[optB86b-vdW on r2SCAN geometries] OsAl (Pm-3m), Cu migration by the vacancy mechanism, on Os's site, paired with a vacancy of Os (remark: not checked against measurements; an upper bound; activation energies built on it missed their lab check): migration barrier (in all three dimensions) = 2.95 eV, top of the highest hop in which the guest moves (above the lowest guest-vacancy pair) = 1.92 eV
[r2SCAN+rVV10//rev-vdW-DF2] AlH(CH3)2* + CuCl* → AlH(CH3)2Cl* + Cu* reaction on η2-phase CuAl(001) (Al/Cu-terminated, b < c < a) (remark: the same calculation in rev-vdW-DF2 missed its lab check): activation barrier from the separately adsorbed reactants = 0.72 eV
[HSE06] θ-Al2O3 (C2/m), F on O's site next to Hf on Al's site, charge -1, spin 1/2, on the O site with 3 Al at a mean 1.83 Å and the Al site with 6 O at a mean 1.93 Å, about C1 symmetry, nucleus: O with 3 Al at 1.76 to 1.81 Å, 3.26 Å from the atom with the most spin: isotropic ¹⁷O hyperfine coupling a = -44.4 MHz, axial ¹⁷O hyperfine coupling b (A∥ = a + 2b) = -6.76 MHz, quadrupole coupling eQVzz/h of ¹⁷O = 3.53 MHz, field-gradient asymmetry η = 0.34, net spin on the atom (in its Voronoi cell) = 0.046 electrons, net s spin on the atom (in its PAW sphere) = 0.005 electrons
[PBEsol] anatase TiO2:Bi,H (1 Bi replacing Ti, 1 interstitial H, 16-formula-unit cell), most favorable arrangement found, cell and ions relaxed, space group Pm, axes referred to ideal anatase, a ≤ b (remark: the same calculation in r2SCAN+rVV10 missed its lab check): soft-mode frequency along a = 246 cm-1, soft-mode frequency along b = 232 cm-1, soft-mode frequency along c = 310 cm-1, soft-mode share of the ionic permittivity along a = 0.20, soft-mode share of the ionic permittivity along b = 0.34, soft-mode share of the ionic permittivity along c = 0.10
[RPBE] diffusion of the interstitial O along the coincidence interface of RuAl(110) with Si-terminated 3C-SiC(111), 13:20 supercell match, relative rotation 16.1°, with the strain (0.8% and -1.3%) applied to SiC (remark: the same calculation in r2SCAN missed its lab check; an idealized interface): segregation energy from the same defect in bulk RuAl (negative if bound) = -2.50 eV
[r2SCAN+rVV10] Ba-doped polar orthorhombic Hf0.75Zr0.25O2 (Pca2₁) with Ba on 6.25% of cation sites and charge-compensating vacancies on 3.12% of O sites, stress-free, Hf23Zr7Ba2O62 SQS supercell, one configuration: volume per cation site = 33.94 Å³, mean polar displacement of the anions from their fluorite sites = 0.296 Å
[r2SCAN+rVV10] α-cristobalite SiO2(101) with a single-silanol density of 4.9 nm⁻², band of the skeletal bend at CH bonded to two C and Ir (mixed with the antisymmetric Ir-C stretch of CH bonded to two C and Ir; the lower in wavenumber of 2 such; one mode per cell) at the reacting site after the step O-H* + Ir(EtCp)(cod) → O-Ir(cod)* + EtCpH (cod = 1,5-cyclooctadiene), computational cell 1.6 nm² in area (remark: not checked against measurements; the product may have lower forms): infrared intensity (per cell, field normal to the surface) = 0.1 km/mol
[r2SCAN on HSE06 geometries] rutile germanium dioxide (#136), N_O–F_O complex, charge +1, spin 1/2, about C2v symmetry, nucleus: Ge with 5 O at 1.86 to 1.88 Å and 1 N at 1.97 Å, 1.97 Å from the atom with the most spin: quadrupole coupling eQVzz/h of ⁷³Ge = -11.8 MHz, net spin on the atom (in its Voronoi cell) = -0.009 electrons
[rev-vdW-DF2//r2SCAN+rVV10] bare tetragonal W2N(001), of the β-Mo2N type, etch step *W + *NH2 + HF(g) → *W-F + NH3(g) (HF turning NH2 into NH3; once the site has reacted with 2 HF), 1.46 nm² cell (remark: not checked against measurements; its electronic state is in doubt; the surface is metastable, as it has a lower form): activation barrier (from the adsorbed state) = 0.70 eV, transition-state energy (relative to the separated reactants) = -0.02 eV, reverse barrier (from the adsorbed products) = 1.26 eV
[HSE06 on r2SCAN geometries] amorphous phase of In-Ga-Zn-O with 10:1:1 cation stoichiometry, In atom (bonded to 5 O; to 6 O without the defect; 2.58 Å from the defect) at interstitial H (charge +1; as a hydroxyl; nearest metals Ga at 2.4 Å, In at 2.6 Å, In at 2.8 Å, In at 2.9 Å and Zn at 3.2 Å) (remark: such values missed their lab check, which had only other elements; a learned potential made the glass; includes a lasting rearrangement of the glass): quadrupole coupling C_Q of ¹¹⁵In = 315 MHz
[rev-vdW-DF2] formation of N(CH3)2* and SiH3* from SiH3N(CH3)2* on the Si-terminated (10-12) face of TaSi2 precoated with silicon at 11.8 at./nm², slab area 1.53 × 10⁻¹⁴ cm² per cell: N-Si distance in the transition state (breaking bond) = 2.40 Å, magnitude of the transition state's imaginary frequency (rigid slab) = 192 cm-1, net Bader charge on the adsorbate in the transition state = -0.35 e, zero-point correction to the forward barrier = -0.05 eV
[PBEsol ΔSCF on r2SCAN+rVV10 geometries] RuAl(110) (clean surface), surface Al atom (bonded to 6 Ru and 4 Al, and to 2 C and Co of the adsorbate; 0.2 Å below the adsorbate-free surface's top heavy atom) beside intact adsorbed dicobalt hexacarbonyl tert-butylacetylene, coverage = 1.00/nm2 (remark: its lab check passed, but had no case like this; partly dissociated, with a bond stretched by over 18%; its calibration, in a metal, may not carry over; at best metastable, as a reacted form is lower): core-level Al 2p3/2 binding energy (from the Fermi level, calibrated to one measured line) = 72.27 eV
[harmonic transition-state theory on RPBE//rev-vdW-DF2] elementary step Rh(acac)(CO)2* → Rh(CH3C(O)CHC(CH2)O)(CO)2* + H* on CO-precovered Rh(211) (7.3 CO/nm²), 1.78 nm² cell, acac: acetylacetonate (remark: the barrier may be too high, as the path starts above the reactants' lowest state; may be too fast, as any rise to the separated fragments isn't counted): log10 of the reaction probability per collision from the gas (300 °C, if the layer doesn't block it) = -27.7
[r2SCAN+rVV10] bilayer of H-WSeTe (Te-W-Se from the bottom) on H-WSeTe (Se-W-Te from the bottom) sliding from AbA BcB to AbA CaC stacking, stacking listed bottom to top, anions in uppercase (remark: not checked against measurements): lattice constant (fixed at the lone layer's) = 3.419 Å, magnitude of the electrostatic potential step across a lone H-WSeTe layer on this lattice = 0.748 V, change in the electrostatic potential step (vacuum above minus below) = 57.5 mV, switchable 2D polarization (half the magnitude of the change in the vertical dipole per area) = 0.254 pC/m, interlayer binding energy = 21.01 meV/Å², sliding barrier = 14.12 meV per unit cell
[r2SCAN+rVV10] polar Pca2₁ Hf0.5Zr0.5O2 with cation-site fractions of 6.25% Mg and 12.5% Ta, stress-free, Hf13Zr13Ta4Mg2O64 SQS supercell, one configuration: volume per cation site = 33.06 Å³, mean polar displacement of the anions from their fluorite sites = 0.275 Å
[PBE0-D3(BJ)//ωB97X-D3(BJ)] gas-phase protolysis Rh(EtCp)(chd) + HCOOH → Rh(HCOO)(chd) + EtCpH, EtCpH: 1-ethylcyclopentadiene, chd: 1,3-cyclohexadiene (remark: the same calculation in ωB97M-V missed its lab check on activation energies): activation enthalpy at 298 K (from separated reactants, singlet path) = 105.6 kJ/mol
[RPBE at r2SCAN's lattice] cubic gallium arsenide, Si_Ga–N_As complex, charge -1, Cs symmetry, local vibrational mode: the 3rd highest of 5: harmonic wavenumber (64-site cell, one k-point) = 326 cm-1
[PBEsol on HSE06 geometries] monoclinic hafnium oxide (#14), Y_Hf–N_O complex, charge -1, spin 1/2, on the O site with 4 Hf at a mean 2.20 Å, about C1 symmetry, nucleus: O with 2 Hf at 2.00 to 2.08 Å and 1 Y at 2.16 Å, 2.67 Å from the atom with the most spin (remark: this charge is never the stable one): isotropic ¹⁷O hyperfine coupling a = -5.92 MHz, axial ¹⁷O hyperfine coupling b (A∥ = a + 2b) = -5.79 MHz, quadrupole coupling eQVzz/h of ¹⁷O = -1.06 MHz, net spin on the atom (in its Voronoi cell) = 0.035 electrons
[HSE06-D3(BJ)//r2SCAN+rVV10] otherwise clean GaN(10-10), reaction NH3(g) + CH3* → NH2* + CH4(g) (exchange with a surface group; the molecule's H atom bonds to the surface group's C atom, and the rest of the molecule stays on the surface) at a surface B atom next to N, a neighbouring N bears H, 1.32 nm² cell (remark: not checked against measurements): activation barrier (from the adsorbed state) = 2.01 eV, transition-state energy (relative to the separated reactants) = 0.35 eV, reverse barrier (from the adsorbed products) = 1.29 eV
[rev-vdW-DF2] clean Co(0001), ordered monolayer of the phosphonic acid C11H26NO3P (R-PO(OH)2 → RPO3H* + ½ H2, R = 11-aminoundecyl) (remark: not checked against measurements; a small difference, which magnifies errors): reaction energy per added molecule (on going from 3.17 to 3.81 per nm², negative if favourable) = -2.3 eV, reaction energy per added molecule (on going from 3.81 to 4.76 per nm², negative if favourable) = -3.1 eV
[r2SCAN+rVV10] clean InAs(001) beta2(2x4), reaction PH3(g) → PH2* + H* (dissociative adsorption; PH2 goes to the In atom and H to the As atom) at a threefold atom at the trench's edge and the dimer atom that it bears (bare In and bare As), slab model with a 2.96 nm² lateral cell: zero-point correction to the activation barrier (from the adsorbed state) = -0.10 eV, zero-point correction to the transition-state energy (relative to the separated reactants) = -0.04 eV, zero-point correction to the adsorption energy before reaction = 0.06 eV, zero-point correction to the reaction energy (from the separated reactants to the product) = 0.02 eV
[r2SCAN+rVV10] Ru(EtCp)2 adsorbed on bare wurtzite ZnO(10-10), coverage 0.54 per nm², intact: shortest bond from adsorbate Ru to surface Zn = 2.85 Å, largest change in Ru-C bond length on adsorption = 0.047 Å, largest change in C-C bond length on adsorption = 0.015 Å
[r2SCAN on HSE06 geometries] beta-gallium oxide, Zr_Ga–Ca_Ga complex, charge +1, spin 1/2, on the Ga site with 6 O at a mean 2.00 Å and the Ga site with 6 O at a mean 2.00 Å, about C1 symmetry, nucleus: Ga with 4 O at 1.80 to 1.91 Å, 1.91 Å from the atom with the most spin: quadrupole coupling eQVzz/h of ⁶⁹Ga = 32.7 MHz, net spin on the atom (in its Voronoi cell) = -0.006 electrons
[r2SCAN + T-matrix] carbon (#227), As_i, net charge: +1, number of unpaired electrons: 2 (remark: not checked against measurements; leaves out scattering by the defect's spin or reorientation): lowest resonant phonon-scattering frequency (sharp or broad, from the scattering phase shifts) = 6.0 THz